First-principles data

Task: estimate the DFT (PBEsol) result for the V$_{Si}$ (q = 0) defect (site 1 of 5) in SnSi$_{13}$ in R3, #146 (periodic cell with 42 atoms) (remark: doubtful).
Answer: net spin magnetic moment per cell 0.209 Bohr magnetons and largest local magnetic moment (spin contribution) 0.011 Bohr magnetons

Task: estimate the DFT (PBEsol) result for the V$_{B}$ (q = 0) defect (next to 5 B and 1 C) in rhombohedral B$_{4}$C (periodic cell with 60 atoms).
Answer: net spin magnetic moment per cell 1 Bohr magnetons and largest local magnetic moment (spin contribution) 0.081 Bohr magnetons

Q: What does PBE+D3(BJ) give for the V$_{Bi}$ (q = 0) defect (site 3 of 3) in BiTe in P$\bar{3}$m1, #164 (periodic cell with 36 atoms) (remark: doubtful)?
A: The net spin magnetic moment per cell is 0.999 Bohr magnetons.

Q: What does SCAN give for the N$_{O}$ defect (4-fold site) in monoclinic HfO$_{2}$ in P2$_{1}$/c, #14 (N doping level: 6.25%)?
A: The net spin magnetic moment per cell is 1 Bohr magnetons and the largest local magnetic moment (spin contribution) is 0.491 Bohr magnetons.

Task: estimate the DFT (PBEsol) result for P substituting for S in K2S in Fm-3m (1 in 8).
Answer: net spin magnetic moment per cell 1.001 Bohr magnetons and largest local magnetic moment (spin contribution) 0.316 Bohr magnetons

Task: estimate the r2SCAN+rVV10 result for the F$_{O}$ defect (site 1 of 2) in ScAl$_{3}$O$_{6}$ in R3, #146 (1/24 substitution).
Answer: net spin magnetic moment per cell 1 Bohr magnetons and largest local magnetic moment (spin contribution) 0.217 Bohr magnetons

Task: estimate the DFT (PBEsol) result for the V$_{Sc}$ (q = 0) defect in Sc$_{2}$Ge$_{2}$Te$_{5}$ in P$\bar{3}$m1, #164 (periodic cell with 36 atoms) (remark: doubtful: the moment doesn't fit the electron count, so bands are partly filled on this k-mesh).
Answer: net spin magnetic moment per cell 0.763 Bohr magnetons and largest local magnetic moment (spin contribution) 0.071 Bohr magnetons

Task: estimate the DFT-LDA result for Sb substituting for Mo (next to 3 S and 3 Se) in Mo2S3Se in Pmn21 (12.5% Sb) (remark: doubtful: the moment doesn't fit the electron count, so bands are partly filled on this k-mesh).
Answer: net spin magnetic moment per cell 0.879 Bohr magnetons and largest local magnetic moment (spin contribution) 0.163 Bohr magnetons

Q: What does r2SCAN meta-GGA give for a neutral Li vacancy in ferroelectric LiNbO3 in R3c (40-atom cell)?
A: The net spin magnetic moment per cell is 1 Bohr magnetons and the largest local magnetic moment (spin contribution) is 0.109 Bohr magnetons.

Q: What does r2SCAN+D3(BJ) give for the Sn$_{Se}$ (q = 0) defect (site 3 of 3) in Ca$_{3}$SnSe$_{4}$ in Pmmm, #47 (periodic cell with 32 atoms) (remark: doubtful: the moment doesn't fit the electron count, so bands are partly filled on this k-mesh)?
A: The net spin magnetic moment per cell is 1.333 Bohr magnetons and the largest local magnetic moment (spin contribution) is 0.381 Bohr magnetons.

Q: What does r2SCAN+D3(BJ)-ATM give for the V$_{Ti}$ (q = 0) defect in tetragonal perovskite BaTiO$_{3}$ (periodic cell with 40 atoms)?
A: The net spin magnetic moment per cell is 4 Bohr magnetons and the largest local magnetic moment (spin contribution) is 0.610 Bohr magnetons.

Task: estimate the DFT (PBEsol) result for a neutral Si vacancy (site 1 of 11) in GeSi11 in Cm (36-atom cell) (remark: doubtful).
Answer: net spin magnetic moment per cell 0.500 Bohr magnetons and largest local magnetic moment (spin contribution) 0.093 Bohr magnetons